compound	space group	method	formation enthalpy [eV per atom]
intermetallic Zr6CuBi2	P-62m, hexagonal	DFT (r2SCAN)	-0.38
cadmium mercury zinc sulfide (Cd2HgZnS4)	R3m, rhombohedral	MACE-MPA-0 (machine-learned potential)	-0.53